Calculated properties

We ran PBEsol on the band of the Ir-F stretch of F bonded to Ir and Mo (2 modes per cell) at the reacting site after the step MoF6 → MoF5* + F* on bare Ir(111) (1.0 nm² cell) (remark: such values missed their lab check in r2SCAN+rVV10; the product may have lower forms) and found that its ω_harm (intensity-weighted mean) is 408 1/cm.
We ran r2SCAN on an O atom (bonded to 3 In and 1 Zn; 3.65 Å from the defect) at an O vacancy holding two H (charge +2; as one H on metal and a hydroxyl; the missing O was bonded to 1 In and 2 Zn; nearest metals Zn at 1.7 Å, In at 2.1 Å, Zn at 2.5 Å, In at 3.4 Å and In at 3.5 Å) in amorphous In-Zn oxide (In:Zn = 2:1) (remark: such values missed their lab check; a learned potential made the glass) and found that its ¹⁷O C_Q is 1.04 MHz and its quadrupolar asymmetry is 0.72.
We ran HSE06 at r2SCAN's lattice on a gallium monovacancy neighboring a silicon-for-indium substitution in CuAu-I ordered In₀.₅Ga₀.₅As in P-4m2, #115 (In and Ga in alternate (001) planes (the real alloy is mostly random), charge -2, C1 symmetry, local vibrational mode: the highest of 3) and found that its vibrational wavenumber in the harmonic approximation using a cell with 64 sites and a single k point is 389 1/cm.
We ran r2SCAN on Ge on Mg's site in MgZn3Se4 in P-43m (an ordered alloy) and found that its minimum Ge–Se interatomic distance in charge state +2 is 2.41 Å, its Ge dopant offset from the lattice site at q = +2 is 0.01 Å, its minimum Ge–Se interatomic distance in charge state 0 is 2.69 Å and its Ge dopant offset from the lattice site at q = 0 is 0.02 Å.
We ran PBE0-D3(BJ)/SMD//B3LYP-D4 with no outer waters on the aqueous conversion of [Ca(C2H3O2)(OH)(H2O)4] (distorted capped octahedral, singlet, ligand bound by 2 carboxyl O) to [Ca(C2H3O2)(OH)(H2O)3] (octahedral, singlet, ligand bound by 2 carboxyl O) (balanced by liquid water; ligand, in any protonation state: acetate) (remark: not checked against measurements) and found that its standard Gibbs energy change at 25 °C is -2.2 kJ/mol.
We ran LDA + Kubo-Greenwood on PBEsol geometries on amorphous Ru₃₆W₂₄N₄₀ (a-Ru₃₆W₂₄N₄₀) (melt-quenched, atoms at rest) (remark: the same calculation in r2SCAN missed its lab check on glasses; a learned potential made the glass) and found that its residual resistivity is 215 micro-ohm cm.
When an Ga atom occupying an W site in amorphous W₄N (mean over sites) is calculated with PBEsol on r2SCAN geometries (remark: not checked against measurements; a learned potential made the glass), the formation energy of the substitutional atom, bulk Ga and W references is -0.01 eV.
We ran r2SCAN on vacancy-assisted lanthanum migration in TiSi (titanium monosilicide) in Pnma, #62 (on Si's site, paired with a vacancy of Si, axes b < c < a) (remark: in the lowest pair an atom of Ti has filled the Si vacancy and left its own site empty) and found that its Bader charge of La in the lowest-energy configuration is 0.77 e, its μ(La) in the lowest-energy state is 0.09 Bohr magnetons, its relaxation volume Ω_rel of the lowest-energy state is 11.9 Å³, its minimum La-Ti distance in the ground state is 2.69 Å and its minimum La-Si distance in the ground state is 2.97 Å.
We ran PBEsol on HSE06 geometries on a magnesium-for-indium substitution neighboring a germanium-for-indium substitution in c-indium sesquioxide (charge +1, spin 1/2, on the In site with 6 O at a mean 2.18 Å and the In site with 6 O at a mean 2.19 Å, about C1 symmetry, nucleus: In with 5 O at 2.09 to 2.19 Å, 2.6 Å from the atom with the most spin) (remark: a lower, rearranged state exists; the isotropic part lacks core polarization) and found that its Fermi contact hyperfine parameter a of ¹¹⁵In is -117 MHz and its ¹¹⁵In dipolar hyperfine coupling T (A∥ = A_iso + 2T) is 1.45 MHz.
When the reaction SiH3CH3* → CH3* + SiH3* on Si-terminated NbSi2(10-12) precovered with 7.8 CH3O per nm² (1.53 nm² cell) is calculated with harmonic transition-state theory on optB88-vdW//rev-vdW-DF2 (remark: the same calculation in rev-vdW-DF2 missed its lab check on clean surfaces' barriers; the surface itself rearranges; an adsorbed state may be short-lived; the layer rearranges into a higher form than its reference, and a lower one may exist; only an estimate, as no saddle converged), the decadic logarithm of the forward rate coefficient in s⁻¹ at 200 °C is -16.4, the decadic logarithm of the forward rate coefficient in s⁻¹ at 300 °C is -11.9 and the decadic logarithm of the forward rate coefficient in s⁻¹ at 400 °C is -8.7.
When an H on metal at an O vacancy holding two H (charge 0) in indium gallium oxide (amorphous, 1 In per 5 Ga) is calculated with r2SCAN (remark: such values missed their lab check, which had only other elements; a learned potential made the glass; some sites include a lasting rearrangement of the glass), the site-averaged ²H quadrupolar coupling magnitude abs(C_Q) over 4 sites bonded to 1 In and 1 Ga is 0.064 MHz.
We ran RPBE//rev-vdW-DF2 on the reaction Ru(C2H5)Cp(CO)2* → Ru(CH3CH)Cp(CO)2* + H* on Ru(10-15) precovered with 8.9 NH per nm² (1.69 nm² cell) (remark: the reactant is unbound in this method, so this means little) and found that its E_a from the adsorbed reactant is 0.39 eV.
We ran PBEsol on Fe migration by the interstitial mechanism in alpha-quartz GeO2 in P3121 (path: the lowest for long-range travel along one line, charge +3) (remark: the supercell may bias an open shell's anisotropy; not checked against measurements) and found that its dE_m/dε for in-plane biaxial strain, (001) plane (ε > 0 in tension) is -40 meV/%, its minimum strain derivative of the migration barrier over orientations, uniaxial stress along [100] (tensile strain positive) is -34 meV/% and its highest change in migration barrier per unit tensile strain over all orientations, uniaxial stress along [100] is 21 meV/%.
When the reaction Zr(MeCp)* → Zr* + (MeCp)* on Al-terminated D023-ZrAl3(110) is calculated with rev-vdW-DF2 (remark: this method missed its lab check), the E_a from the adsorbed reactant is 2.31 eV.
We ran r2SCAN+rVV10 on Ruddlesden-Popper-type Sr₄Hf₃O₁₀ ((001) film at +2% biaxial strain, space group P21/c, the ideal Ruddlesden-Popper cell's axes a ≤ b) (remark: not checked against measurements; the Ruddlesden-Popper cell can't hold tilts that may lower it) and found that its lattice parameter along the a axis is 4.161 Å, its cell length b is 4.161 Å, its unit cell parameter c is 28.541 Å, its formula unit volume V_fu is 247.07 Å³, its average M–X–M angle between connected octahedra is 160.9 ° and its max. cell-angle deviation from 90° is 0.2 °.
When an O atom (bonded to 1 In and 2 Ga; 2.50 Å from the defect) at an O vacancy (charge +2; the missing O was bonded to 1 In and 2 Ga; nearest metals In at 1.9 Å, Ga at 2.2 Å, Ga at 2.7 Å, Ga at 3.4 Å and Ga at 3.5 Å) in amorphous In-Ga-Zn oxide (In:Ga:Zn = 3:2:1) is calculated with HSE06 on r2SCAN geometries (remark: such values missed their lab check; a learned potential made the glass; includes a lasting rearrangement of the glass), the ¹⁷O C_Q is 5.21 MHz.